Crystal & Space group & System & Method & Remark & Result & experimental value \\
\hline
D022 Pt$_3$V & I4/mmm, No. 139 & - & LDA & - & DOS near E$_F$ (about ±0.2 eV) 0.948 states/eV per atom; ⟨v$_F$⟩ 3.040 10⁵ m/s; electron spin polarization in an energy window around E$_F$ 17.39 %; largest local spin magnetic moment μ$_{spin}$ 0.335 Bohr magnetons & Pt3V (phase not stated): ordered moment = 1 μB (for V, 1.7 K, atomically ordered) \\
TiAg2Al & Fm-3m & - & HISS & - & DOS near E$_F$ (about ±0.2 eV) 0.393 states/eV per atom; ⟨v$_F$⟩ 5.568 10⁵ m/s; modulus of rigidity (Hill average) 31.02 GPa; E$_{Hill}$ 86.06 GPa; second-order elastic constant C$_{11}$ 137.2 GPa; second-order elastic constant C$_{12}$ 122.3 GPa & - \\
tetragonal Bi$_2$FeO$_6$Sc & P4/mmm, No. 123 & fixed Bi$_2$FeAlO$_6$ cell & OFR2 & - & DOS near E$_F$ (about ±0.2 eV) 0.309 states/eV per atom; electron spin polarization in an energy window around E$_F$ -92.17 %; largest local spin magnetic moment μ$_{spin}$ 0.919 Bohr magnetons & - \\
Ba2NiAg3Si2 & P3m1 & at 4 GPa & HSEsol+SOC & - & DOS near E$_F$ (about ±0.2 eV) 0.308 states/eV per atom & - \\
orthorhombic Pt$_5$Rh & Cmmm, No. 65 & fixed RhRu$_5$ cell & r²SCAN+SOC & - & DOS near E$_F$ (about ±0.2 eV) 1.446 states/eV per atom & - \\
monoclinic CoFe$_2$Pd$_3$ & P2/m, No. 10 & - & r2SCAN & - & DOS near E$_F$ (about ±0.2 eV) 0.595 states/eV per atom; electron spin polarization in an energy window around E$_F$ -60.31 %; largest local spin magnetic moment μ$_{spin}$ 3.333 Bohr magnetons & - \\
hexagonal CNb & P-6m2, No. 187 & under uniaxial strain of -0.8% in the [0001] direction & HSE06 & - & DOS near E$_F$ (about ±0.2 eV) 0.594 states/eV per atom & - \\
cubic CoPt$_7$ & Fm-3m, No. 225 & under biaxial strain of -1% in the (001) plane & HSE06 & doubtful & DOS near E$_F$ (about ±0.2 eV) 0.507 states/eV per atom; ΔE vs. the undeformed cell 2.495 meV per atom; mean in-plane stress σ$_∥$ (positive = tensile) -2.984 GPa & - \\
hexagonal B$_4$HfZr & P6/mmm, No. 191 & -3% equibiaxial strain in (10-10), other strain components zero & PBEsol & - & DOS near E$_F$ (about ±0.2 eV) 0.097 states/eV per atom; ΔE vs. the undeformed cell 40.40 meV per atom; mean in-plane stress σ$_∥$ (positive = tensile) -23.11 GPa & - \\
tetragonal Ga$_4$Mn$_2$Sc & I4/mmm, No. 139 & - & vdW-DF-cx & - & DOS near E$_F$ (about ±0.2 eV) 0.625 states/eV per atom; electron spin polarization in an energy window around E$_F$ -0.96 %; largest local spin magnetic moment μ$_{spin}$ 2.466 Bohr magnetons & - \\
tetragonal Ba$_2$PbRuS$_6$ & P4/mmm, No. 123 & pressure: 3 GPa & r2SCAN & - & DOS near E$_F$ (about ±0.2 eV) 0.361 states/eV per atom; largest local spin magnetic moment μ$_{spin}$ 1.976 Bohr magnetons & - \\
cubic AlMoNiTa & F-43m, No. 216 & ε = +1.5% along [001], all other strain components zero & HSE06 & - & DOS near E$_F$ (about ±0.2 eV) 0.057 states/eV per atom & - \\